[DD-PBE0 on HSE06 geometries] AlN, Sc_Al–Ti_Al pair, charge 0, spin 1/2, about Cs symmetry, nucleus: Al with 4 N at 1.88 to 1.91 Å, 2.98 Å from the atom with the most spin, mean of 2 alike (remark: the isotropic part lacks core polarization): isotropic hyperfine parameter a for ²⁷Al = 3.47 MHz, ²⁷Al dipolar hyperfine coupling b (A_∥ = a_iso + 2b) = 0.60 MHz